Calculated properties

Within r2SCAN+rVV10, C12H7CeN2O7 in Cc is found to have a minimum oxygen–hydrogen bond distance d_min of 0.97 angstrom, a minimum carbon–hydrogen bond distance d_min of 1.08 angstrom, a minimum carbon–oxygen bond distance d_min of 1.26 angstrom, a minimum carbon–nitrogen bond distance d_min of 1.34 angstrom and a minimum cerium–oxygen bond distance d_min of 2.41 angstrom.

ScP2O7 in P2_1 was studied in r²SCAN, where its minimum phosphorus–oxygen bond distance d_min equals 1.50 angstrom and its minimum scandium–oxygen bond distance d_min equals 2.06 angstrom.

ScHf2Te4 in C2/m was studied in r2SCAN+rVV10, where its minimum hafnium–tellurium bond distance d_min equals 2.85 angstrom and its minimum scandium–tellurium bond distance d_min equals 2.86 angstrom.

Within r2SCAN+rVV10, C6H8Cl2F3N3 in Cmcm is found to have a minimum hydrogen–nitrogen bond distance d_min of 1.02 angstrom, a minimum carbon–fluorine bond distance d_min of 1.33 angstrom, a minimum carbon–nitrogen bond distance d_min of 1.35 angstrom and a minimum hydrogen–chlorine bond distance d_min of 2.13 angstrom.

Within r²SCAN, Mg3Pd in Cmcm is found to have a minimum magnesium–palladium bond distance d_min of 2.69 angstrom.

Within r2SCAN+U, NiGa2SnO6 in R3 is found to have a minimum gallium–oxygen bond distance d_min of 1.91 angstrom, a minimum tin–oxygen bond distance d_min of 2.03 angstrom and a minimum nickel–oxygen bond distance d_min of 2.06 angstrom.

Within r2SCAN+rVV10, In2SBr in C2/m is found to have a minimum indium–sulfur bond distance d_min of 2.53 angstrom and a minimum indium–bromine bond distance d_min of 3.01 angstrom.

Within r²SCAN, Y12Co6Te in Im-3 is found to have a shortest Co–Co distance of 2.16 angstrom, a minimum yttrium–cobalt bond distance d_min of 2.67 angstrom and a minimum yttrium–tellurium bond distance d_min of 3.54 angstrom.